Calculated properties

| Crystal | Space group | Case | Functional | Remark | Result |
|---|---|---|---|---|---|
| HfSiGe2 | R3m | - | PET-MAD-S 1.6 (machine-learned potential) | - | elastic modulus C11 80.33 GPa; elastic modulus C12 39.22 GPa; elastic modulus C13 56.76 GPa; elastic modulus C33 137.3 GPa; elastic modulus C44 -22.28 GPa |
| AuH | P6₃mc | - | rSCAN | - | density of states within about 0.2 eV of the Fermi energy 0.110 states/eV per atom |
| alumina (Al₂O₃) | R3̄ | -1% strain applied along the [0001] axis | PBEsol | doubtful | harmonic average of the effective mass of holes over crystal directions 1.647 m₀ |
| Ba₂SrTi₃O₉ | P3̄m1 | -3% [112̄0] uniaxial strain, lateral dimensions fixed | vdW-DF2 | - | effective mass of electrons 0.59 m₀ |
| BeZnSeTe | Pmm2 | - | revPBE+D3(BJ) | - | calculated direct band gap 1.516 eV |
| YInB₂N₄ | Cm | - | r2SCAN | - | effective mass of electrons 0.46 m₀ |
| Cs₂SnPbCl₃Br₃ | Pm | under 4.5 GPa | PBE | doubtful | shortest bond length from Cl to its first coordination sphere 2.680 angstrom; longest Cl–neighbour distance in the first coordination sphere 2.824 angstrom |
| germanium carbide (GeC) | P3m1 | biaxially strained by -1.5% in the (0001) plane | r2SCAN | - | average volume per atom 11.6 Å³ per atom |
| Cd₂HgSTe₂ | Imm2 | -0.8% strain applied along the [001] axis | r2SCAN | - | average volume per atom 31.9 Å³ per atom |
| Zr3P2S3 | P-62m | -1.5% uniaxial strain along [0001] | PBE | - | calculated band gap 0.00 eV |
| InB4Sb5 | R3m | - | PET-OMAD-S (machine-learned potential) | - | compression modulus 68 GPa |
| CaCdFe₅Zn₅ | P3m1 | - | PBEsol | - | average volume per atom 14.8 Å³ per atom |